| compound | system | method | remark | Bader charge on Zn in the ground state [e] | Bader charge of Zn with the core hole (hole charge included) [e] |
|---|---|---|---|---|---|
| clean (10-10) surface of wurtzite ZnO | surface Zn atom (bonded to 3 O, and to Br of the adsorbate; level with the adsorbate-free surface's top heavy atom; Zn-O 1.89 to 1.99 Å, Zn-adsorbate Br 2.59 Å) beside reacted HBr (split into Br (on Zn) and H (on O)), θ = 0.75 nm⁻² | r2SCAN on r2SCAN+rVV10 geometries | other products may be lower | 1.23 | 1.78 |